Calculations on a Mg-for-Na substitution (Mg_Na) in monoclinic Br4InK2Na [P2/m] (1 in every 4 substituted) with r²SCAN+rVV10 yield a total spin moment per cell of 1 Bohr magnetons and a largest local spin magnetic moment μ_spin of 0.078 Bohr magnetons.

Calculations on a Sb-for-S substitution (Sb_S) (next to 2 Cd and 2 Mg) in tetragonal CdMg2S5Zn2 [I-4m2] (1 in every 25 substituted) with r²SCAN+D4 yield a total spin moment per cell of 1 Bohr magnetons and a largest local spin magnetic moment μ_spin of 0.311 Bohr magnetons.